DFT results

vdW-DF3-opt1 gives a neutral Ti vacancy (15-fold site) in Ti6V7 [R-3m] (52-atom cell) a density of states within about 0.4 eV of the Fermi energy of 1.731 states/eV per atom.
vdW-DF2 gives Sr₂NiAuAl₄ [Pm] a density of states within about 0.4 eV of the Fermi energy of 0.464 states/eV per atom.
DFT (PBEsol) gives MgHgSn₂P₄ [I4̄] a calculated width of the largest electronic gap close to E_F of 0.529 eV and a calculated occupied-unoccupied gap of 0.529 eV.
SevenNet-0 (machine-learned potential) predicts that a neutral vacant gold site (Va(Au)) in Nb₆NiAu [Pm3̄] (relative to the pure elements, supercell of 32 atoms) has a formation energy of 2.6 eV.
HSE06+D3(BJ) predicts that Hf₂Ni₂BiSb [C2/m] (remark: doubtful: the average over energy may be far from the value at the Fermi level itself, and can even change the other way) has a density of states within about 0.4 eV of the Fermi energy of 0.437 states/eV per atom.
hybrid DFT (HSE06) predicts that the (112̄0) facet of Cs₄KH₅ [R3̄m] (6.5 Å thin film) has a conduction band minimum below the vacuum level of 0.8 eV.
PET-MAD-S 1.6 (machine-learned potential) predicts that Y₃SnGe₃ [Cmcm] has a volume per atom of 23 Å^3/atom.
optB88-vdW gives the (010) facet of Ba₃Ge₄ [Immm] (10.0 Å thin film) a calculated bandgap of 0.0 eV.
PET-OMat-S (machine-learned potential) predicts that LuInSc₂Tl₄Se₈ [C2/m] has an aggregate shear-wave velocity V_S of 1.769 km/s and a θ_D^el of 194.2 K.
DFT (r2SCAN) predicts that LaScO₃ [R3̄] has a heat of formation of -3.7 eV/atom.
DFT (r2SCAN) gives Cs₅HF₄ [I4/m] a calculated E_g (direct) of 4.061 eV.
DFT (PBEsol) gives the (101) surface of Ti5Co4Cu [P4/mmm] (11.5 Å film) a magnetization M of 0.1 Bohr magnetons per atom.
DFT (PBEsol) predicts that BeZn₂Hg₂Te₅ [P1] has a heat of formation of -0.3 eV/atom.
GFN1-xTB (tight binding) predicts that B₃AlNAs₃ [Amm2] has a volume per atom of 13 Å^3/atom.
DFT (PBEsol) gives a neutral vacant tellurium site (Va(Te)) (site 2 of 3) in a sheet of Sb₆STe₈ (30-atom host supercell) (remark: doubtful) an ionization potential (IP) of 4.8 eV.
optB86b-vdW predicts that gallium substituting for indium (Ga(In)) (next to 2 In, 6 La and 4 Rh) in La₂Rh₂In₃ [C2/m] (8.33% Ga-doped) has a density of states within about 0.4 eV of the Fermi energy of 0.648 states/eV per atom.